Simulation summary

Within r2SCAN, BaSr2GaO4F (I4/mcm) is found to have a highest polar LO phonon frequency of 678 cm-1.
SrTi$_3$(BO$_3$)$_4$ (C2) was studied in r2SCAN+U and HSE06, where its highest polar LO phonon frequency equals 1460 cm-1.
Ca$_5$Al$_2$P$_6$ (Pbam) was studied in r2SCAN, where its highest polar LO phonon frequency equals 431 cm-1.
Bi$_2$Se$_2$S (Pnma) was studied in r2SCAN and r2SCAN+rVV10, where its highest polar LO phonon frequency equals 268 cm-1.
YFeTeO$_6$ (P$\bar{3}$1c) was studied in r2SCAN+U and HSE06, where its highest polar LO phonon frequency equals 742 cm-1.
Within r2SCAN, Ba$_5$Au$_2$O$_8$ (I4/mmm) is found to have a highest polar LO phonon frequency of 571 cm-1.
Within r2SCAN and r2SCAN+rVV10, MgGeO3 (P21/m) is found to have a highest polar LO phonon frequency of 931 cm-1.
β-oxovanadium(V) phosphate was studied in r2SCAN, where its highest polar LO phonon frequency equals 1199 cm-1.
Sc4Ti3O12 (P-1) was studied in r2SCAN, where its highest polar LO phonon frequency equals 809 cm-1.
Cs4FeO3 (P-1) was studied in r2SCAN+U+rVV10 and HSE06, where its highest polar LO phonon frequency equals 596 cm-1.
CaBi$_2$O(BO$_3$)$_2$ (Pnma) was studied in r2SCAN and r2SCAN+rVV10, where its highest polar LO phonon frequency equals 1443 cm-1.
theta-aluminum(III) oxide (C2/m) was studied in r2SCAN, where its highest polar LO phonon frequency equals 961 cm-1.
Within r2SCAN+U and HSE06, GaCrWO$_6$ (P4$_2$nm) is found to have a highest polar LO phonon frequency of 853 cm-1.
rhombohedral indium(II) selenide was studied in r2SCAN and r2SCAN+rVV10, where its highest polar LO phonon frequency equals 228 cm-1.
Within r2SCAN and r2SCAN+rVV10, Ca(H$_2$PO$_2$)$_2$ (calcium phosphinate) (C2/c) is found to have a highest polar LO phonon frequency of 2424 cm-1.
Within r2SCAN and r2SCAN+rVV10, TlAuCl$_4$ (thallium tetrachloroaurate) (C2/c) is found to have a highest polar LO phonon frequency of 358 cm-1.
FeGeS (P2$_1$/c) was studied in r2SCAN, where its highest polar LO phonon frequency equals 427 cm-1.
LiFe(SeO3)2 (I-42d) was studied in r2SCAN+U and HSE06, where its highest polar LO phonon frequency equals 851 cm-1.
zinc-blende gallium monoarsenide (F$\bar{4}$3m) was studied in r2SCAN, where its highest polar LO phonon frequency equals 287 cm-1. Measurements on GaAs (F-43m) find a zone-centre LO phonon of 291 cm⁻¹ (zincblende, 298 K, infrared reflectivity).
Within r2SCAN and HSE06, Ag$_3$ZnF$_6$ (P2$_1$/c) is found to have a highest polar LO phonon frequency of 476 cm-1.
Within r2SCAN+U and HSE06, VO(SeO$_3$) (vanadyl selenite) (P2$_1$/c) is found to have a highest polar LO phonon frequency of 996 cm-1.
Within r2SCAN+U and HSE06, Ba$_2$CoRuO$_6$ (C2/m) is found to have a highest polar LO phonon frequency of 715 cm-1.
Within r2SCAN, SrDy$_2$O$_4$ (Pnma) is found to have a highest polar LO phonon frequency of 625 cm-1.
BaCuTiS3 (Cmcm) was studied in r2SCAN and HSE06, where its highest polar LO phonon frequency equals 346 cm-1.
Within r2SCAN and r2SCAN+rVV10, AgAlTeSe (Cc) is found to have a highest polar LO phonon frequency of 369 cm-1.
Within PBEsol+U, Sr$_2$YbMoO$_6$ (P2$_1$/c) is found to have a highest polar LO phonon frequency of 695 cm-1.
SrZnO$_2$ (strontium zincate) (Pna2$_1$) was studied in r2SCAN, where its highest polar LO phonon frequency equals 587 cm-1.
Ba$_2$InGaO$_5$ (Imma) was studied in r2SCAN, where its highest polar LO phonon frequency equals 796 cm-1.
CaAgScSe3 (P21/m) was studied in r2SCAN, where its highest polar LO phonon frequency equals 272 cm-1.
Within r2SCAN, phenakite-type lithium selenate is found to have a highest polar LO phonon frequency of 945 cm-1.
GaAl4P5 (Imm2) was studied in r2SCAN, where its highest polar LO phonon frequency equals 492 cm-1.
ordered AlAs$_{0.5}$P$_{0.5}$ (P$\bar{4}$m2) was studied in r2SCAN, where its highest polar LO phonon frequency equals 462 cm-1.